DFT results

compound & symmetry & method & result & experiment \\
\hline
alpha-SnSe & Pnma & r²SCAN+rVV10 & volumetric mass density 6.04 g/cm^3; energy relative to the most stable decomposition products -91 meV/atom; cohesive energy E$_c$ 3.56 eV atom⁻¹ & density 6.179 g/cm³, cohesive energy 619 kJ/mol (heats of formation) \\
Bi$_8$Sn$_2$CuCo$_9$Zr$_{10}$ & P$\bar{4}$ & DFT (r2SCAN) & volumetric mass density 9.60 g/cm^3; cohesive energy E$_c$ 4.70 eV atom⁻¹ & - \\
In$_2$TeSe & R3m & r²SCAN+rVV10 & volumetric mass density 5.56 g/cm^3; energy relative to the most stable decomposition products 19 meV/atom; cohesive energy E$_c$ 3.15 eV atom⁻¹ & - \\
Al3NbO6 & P63/mmc & r²SCAN+rVV10 & volumetric mass density 4.70 g/cm^3; cohesive energy E$_c$ 6.64 eV atom⁻¹ & - \\
CaCoGe & P4/nmm & DFT (r2SCAN) & volumetric mass density 4.98 g/cm^3; energy relative to the most stable decomposition products 73 meV/atom; cohesive energy E$_c$ 3.99 eV atom⁻¹; total density of states (TDOS) at E$_F$ 0.46 per eV per atom & - \\
AuSi$_2$ & Pbca & rev-vdW-DF2 & volumetric mass density 7.85 g/cm^3; energy relative to the most stable decomposition products 91 meV/atom; total density of states (TDOS) at E$_F$ 0.28 per eV per atom & - \\
TiP$_2$O$_6$S & Fdd2 & r²SCAN+rVV10 & volumetric mass density 2.75 g/cm^3; energy relative to the most stable decomposition products 107 meV/atom; cohesive energy E$_c$ 5.54 eV atom⁻¹ & - \\
VCrCa$_2$O$_6$ & P2$_1$/c & r²SCAN+U & volumetric mass density 4.36 g/cm^3; energy relative to the most stable decomposition products 41 meV/atom & - \\
BaSrZnTe3 & Pnma & DFT (r2SCAN) & volumetric mass density 5.16 g/cm^3; cohesive energy E$_c$ 3.56 eV atom⁻¹ & - \\
RuThC$_2$ & Amm2 & r²SCAN+rVV10 & volumetric mass density 10.32 g/cm^3; energy relative to the most stable decomposition products 57 meV/atom; cohesive energy E$_c$ 7.39 eV atom⁻¹; total density of states (TDOS) at E$_F$ 0.20 per eV per atom & - \\
Mo$_2$SiS$_6$ & P$\bar{3}$m1 & optB86b-vdW & volumetric mass density 4.23 g/cm^3; energy relative to the most stable decomposition products 27 meV/atom & - \\
AlLi$_7$Ge$_2$P$_6$ & P1 & r²SCANh & volumetric mass density 2.41 g/cm^3; energy relative to the most stable decomposition products 61 meV/atom & - \\